{"compound": "MgScZr", "space_group": "I4mm, no. 107", "method": "LDA", "calculated band gap [eV]": 0.00}